DFT results

We ran r2SCAN+rVV10 on the 4-formula-unit SrTiO3 perovskite supercell with 1 Hf substituted for Ti ((111) film clamped to the lattice of SrRuO3, space group P1, pseudocubic axes a ≤ b ≤ c) (remark: not checked against measurements; for one orientation of the dopants; the cell is polar, so this may be a frozen ferroelectric's response; omits the quantum motion that keeps real SrTiO3 non-polar; includes local shifts around the defects) and found that its ionic polarization from formal charges is 7.8 μC/cm².

When RP Sr5Ti4O13 ((001) film at +0.5% biaxial strain, space group Ccc2, the ideal Ruddlesden-Popper cell's axes a ≤ b) is calculated with r2SCAN+rVV10 (remark: not checked against measurements; functionals disagree on whether it's polar; the cell is polar, so this may be a frozen ferroelectric's response; its symmetry isn't settled), the ionic polarization from formal charges is 4.2 μC/cm².

When PbHfO3 perovskite (stress-free, space group R3c, pseudocubic axes a ≤ b ≤ c) is calculated with DFT (PBEsol) (remark: not checked against measurements; the cell is polar, so this may be a frozen ferroelectric's response), the ionic polarization from formal charges is 36.1 μC/cm².

We ran r2SCAN+rVV10 on perovskite-phase CaTiO3 with La occupying 2 of the Ca sites and Sc occupying 2 of the Ti sites in 8 formula units (one quasi-random cell, stress-free, space group P1, pseudocubic axes a ≤ b ≤ c) (remark: not checked against measurements; the perovskite cell's tilts and polarity may come from its cation order; functionals disagree on how polar it is; the cell is polar, so this may be a frozen ferroelectric's response; includes local shifts around the defects) and found that its ionic polarization from formal charges is 7.5 μC/cm².

When perovskite-phase CaTiO3 with Ga occupying 1 of the Ti sites and F occupying 1 of the O sites in 8 formula units (lowest arrangement found, stress-free, space group P1, pseudocubic axes a ≤ b ≤ c) is calculated with r2SCAN+rVV10 (remark: not checked against measurements; functionals disagree on how polar it is; the cell is polar, so this may be a frozen ferroelectric's response; includes local shifts around the defects), the ionic polarization from formal charges is 5.7 μC/cm².

We ran DFT-LDA on anatase TiO2 with 1 Y for Ti and 1 Cl for O in 8 formula units (lowest arrangement found, stress-free, space group P1, the ideal anatase cell's axes a ≤ b) (remark: not checked against measurements; functionals give different space groups; the cell is polar, so this may be a frozen ferroelectric's response; includes local shifts around the defects) and found that its ionic polarization from formal charges is 8.6 μC/cm².

We ran r2SCAN+rVV10 on SrTiO3 perovskite ((110) film clamped to the lattice of SrMoO3, space group P1, pseudocubic axes a ≤ b) (remark: not checked against measurements; the cell is polar, so this may be a frozen ferroelectric's response; its symmetry isn't settled; omits the quantum motion that keeps real SrTiO3 non-polar) and found that its ionic polarization from formal charges is 18.9 μC/cm².

We ran DFT (PBEsol) on TiO2 in the anatase structure with Ti-site substitution of 1 Si per 8 f.u. ((001) film at -2% biaxial strain, space group P-42m, the ideal anatase cell's axes a ≤ b) (remark: not checked against measurements; includes local shifts around the defects) and found that its ionic polarization from formal charges is 0.0 μC/cm².

We ran r2SCAN+rVV10 on BaTiO3 perovskite with 2 H_i and 1 V_Ba per 8 f.u. (lowest arrangement found, stress-free, space group P1, pseudocubic axes a ≤ b ≤ c) (remark: not checked against measurements; the cell is polar, so this may be a frozen ferroelectric's response; includes local shifts around the defects) and found that its ionic polarization from formal charges is 18.1 μC/cm².

When a rutile TiO2 supercell (8 formula units) with 1 N and 1 F substituting for O atoms (lowest arrangement found, stress-free, space group Cm, the ideal rutile cell's axes a ≤ b) is calculated with DFT (PBEsol) (remark: not checked against measurements; the cell is polar, so this may be a frozen ferroelectric's response; undoped rutile TiO2 comes out much too soft; includes local shifts around the defects), the ionic polarization from formal charges is 6.6 μC/cm².

When the 4-formula-unit SrTiO3 perovskite supercell with 1 Hf substituted for Ti ((111) film at 0% biaxial strain, space group P1, pseudocubic axes a ≤ b ≤ c) is calculated with r2SCAN+rVV10 (remark: not checked against measurements; for one orientation of the dopants; the cell is polar, so this may be a frozen ferroelectric's response; omits the quantum motion that keeps real SrTiO3 non-polar; includes local shifts around the defects), the ionic polarization from formal charges is 10.7 μC/cm².

We ran DFT-LDA on perovskite-phase CaTiO3 with Mg occupying 1 of the Ti sites and La occupying 2 of the Ca sites in 8 formula units (lowest arrangement found, stress-free, space group P1, pseudocubic axes a ≤ b ≤ c) (remark: not checked against measurements; the perovskite cell's tilts and polarity may come from its cation order; functionals disagree on how polar it is; the cell is polar, so this may be a frozen ferroelectric's response; includes local shifts around the defects) and found that its ionic polarization from formal charges is 4.2 μC/cm².

We ran DFT (PBEsol) on BaTiO3 perovskite ((001) film at -1% biaxial strain, space group Cm, pseudocubic axes a ≤ b) (remark: not checked against measurements; functionals give different space groups; the cell is polar, so this may be a frozen ferroelectric's response) and found that its ionic polarization from formal charges is 22.6 μC/cm².

We ran DFT (PBEsol) on the 8-formula-unit BaTiO3 perovskite supercell with 1 Si substituted for Ti (stress-free, space group Cm, pseudocubic axes a ≤ b ≤ c) (remark: not checked against measurements; functionals give different space groups; the cell is polar, so this may be a frozen ferroelectric's response; includes local shifts around the defects) and found that its ionic polarization from formal charges is 24.6 μC/cm².

When SrTiO3 perovskite ((111) film at +2% biaxial strain, space group Cc, pseudocubic axes a ≤ b ≤ c) is calculated with r2SCAN+rVV10 (remark: not checked against measurements; functionals give different space groups; the cell is polar, so this may be a frozen ferroelectric's response; omits the quantum motion that keeps real SrTiO3 non-polar), the ionic polarization from formal charges is 20.3 μC/cm².

We ran DFT-LDA on a rutile TiO2 supercell (8 formula units) with 1 Mg and 1 W substituting for Ti atoms (lowest arrangement found, stress-free, space group P1, the ideal rutile cell's axes a ≤ b) (remark: not checked against measurements; the cell is polar, so this may be a frozen ferroelectric's response; undoped rutile TiO2 comes out much too soft; includes local shifts around the defects) and found that its ionic polarization from formal charges is 10.0 μC/cm².